Formula  Space group  System  Method  Result  experimental value
thulium palladium aluminum germanide (Tm3Pd3AlGe2)  P-62m  -  PBE  ρ_calc 9.71 g/cm3; energy relative to competing phases -14 meV per atom; N(EF) 0.49 per eV per atom  -
LuScN2  R-3m  -  G0W0 with spin-orbit coupling  calculated band-gap energy 0.89 eV  -
MnPdBi intermetallic  F-43m  -  r2SCAN+rVV10  ρ_calc 9.67 g/cm3; energy relative to competing phases 80 meV per atom; cohesive energy 3.77 eV atom⁻¹; N(EF) 0.29 per eV per atom  -
ordered Ba0.5Sr0.5I2  P2_12_12_1  -  r2SCAN+rVV10  formation energy per atom -2.00 eV atom⁻¹  -
manganese lead antimonide (Mn4PbSb3)  P-6m2  -  r2SCAN  average volume per atom 22.0 Å³/atom  -
Ba2Cd3Al intermetallic  Pmc2_1  -  r2SCAN+rVV10  average volume per atom 30.2 Å³/atom  -
vanadium antimonide (V3Sb2)  R-3m  -  PBEsol  ρ_calc 7.60 g/cm3; N(EF) 1.06 per eV per atom  density = 7.27 g/cm³ (Fe3Sn2 type, X-ray density, X-ray diffraction)
Y3Pt7Al2 intermetallic  R-3m  -  PBE  formation energy per atom -1.09 eV atom⁻¹  -
A15 V3Sb  -  -  r2SCAN  G 86 GPa; modulus of elasticity 225 GPa  -
lanthanum copper phosphide (LaCuP2)  I4/mmm  -  r2SCAN  ρ_calc 5.80 g/cm3; energy relative to competing phases 40 meV per atom; cohesive energy 4.64 eV atom⁻¹; N(EF) 0.23 per eV per atom  -
yttrium copper sulfide (YCuS2)  P2_1/c  -  r2SCAN+D4  ρ_calc 4.90 g/cm3; energy relative to competing phases -18 meV per atom  -
MoBe intermetallic  Cmcm  (041) face  r2SCAN  E_surf 3.38 J m⁻²  -
NaFeGeO4  Pc  -  r2SCAN+U  formation energy per atom -1.85 eV atom⁻¹  -
ScNiRh2B  Pmma  -  r2SCAN  formation energy per atom -0.74 eV atom⁻¹  -
KLuI4  P2/c  -  HSEsol  formation energy per atom -1.53 eV atom⁻¹  -
Th2Be intermetallic  I4/mcm  -  r2SCAN  bulk modulus B 69 GPa  -